Calculated properties

hexagonal intermetallic DyCdGa in P6̄2m, hexagonal by DFT-r2SCAN => ΔH_f -0.61 eV/atom
rhombohedral lithium niobium oxide (Li₇NbO₆) in R3, rhombohedral by DFT-HSE06 => ΔH_f -2.22 eV/atom
TiGe2 in Cmcm, no spin by DFT-r2SCAN => ΔH_f -0.40 eV/atom
Cu2ZnSiSeS3 in P1 by DFT-r2SCAN => ΔH_f -0.63 eV/atom
hexagonal Cd(SH)I in P6₃mc, hexagonal by r2SCAN+rVV10 => ΔH_f -0.51 eV/atom
TiVO3 in R3c by r2SCAN+U => ΔH_f -2.89 eV/atom
CdGeO₃ ilmenite by rev-vdW-DF2 => ΔH_f -1.56 eV/atom
trigonal CaCdSeS in P3m1, trigonal by DFT-r2SCAN => ΔH_f -1.46 eV/atom
orthorhombic strontium rhenium nitride (SrReN₃) in Pbcm, orthorhombic by r2SCAN+rVV10 => ΔH_f -0.68 eV/atom
Ti₂SiC MAX phase by DFT-r2SCAN => ΔH_f -0.86 eV/atom
Fe5O7 in Cm by r2SCAN+U => ΔH_f -1.54 eV/atom
Fe3Rh in P4/mmm by DFT-r2SCAN => ΔH_f -0.17 eV/atom
orthorhombic intermetallic PrSn₂ in Cmmm, orthorhombic by DFT-r2SCAN => ΔH_f -0.61 eV/atom
rhombohedral Bi₂Sb₂Se₃ in R3̄m, rhombohedral by r2SCAN+D4 => ΔH_f -0.30 eV/atom
Li2VF6 in P42/mnm by DFT-r2SCAN => ΔH_f -3.21 eV/atom
GdInO3 in P63cm by DFT-r2SCAN => ΔH_f -2.79 eV/atom
tetragonal terbium nickel antimonide (Tb₅Ni₂Sb) in I4/mcm, tetragonal by r2SCAN+rVV10 => ΔH_f -0.59 eV/atom
TaNb4C5 in Immm by DFT-r2SCAN => ΔH_f -0.65 eV/atom
tetragonal lanthanum manganese iron germanide (LaMnFeGe₂) in I4̄m2, tetragonal by DFT-r2SCAN => ΔH_f -0.53 eV/atom
Na6GaNb3Si6O24 in P1 by DFT-r2SCAN => ΔH_f -2.73 eV/atom
Cd5Se4S in R3m by DFT-r2SCAN => ΔH_f -0.77 eV/atom
monoclinic Zn₂SnGeN₄ in Pc, monoclinic by DFT-r2SCAN => ΔH_f -0.21 eV/atom
K2AuBi in Cmcm by rev-vdW-DF2 => ΔH_f -0.45 eV/atom
tetragonal intermetallic Fe₄Co₅ in I4/mmm, tetragonal by DFT-r2SCAN => ΔH_f -0.15 eV/atom